{"formula": "Hf3ZnN", "sg": "Cmcm", "case": "(130) surface, ending in Zn over 3 Hf", "xc": "DFT-r2SCAN", "direction-averaged surface stress (tensile positive) [N/m]": 2.3}